[r²SCAN with independent particles and HSE06's gap, at 1550 nm] chalcopyrite copper aluminium ditelluride, gap: HSE06, wavelength: 1550, thickness: 500: refractive index at 1550 nm, if that lies below the direct gap = 2.847, birefringence at 1550 nm, if that lies below the direct gap = 0.014
[r²SCAN with independent particles and HSE06's gap, at 1550 nm] GaAl2Sb3 [Cc], gap: HSE06, wavelength: 1550, thickness: 500: refractive index at 1550 nm, if that lies below the direct gap = 3.367, birefringence at 1550 nm, if that lies below the direct gap = 0.006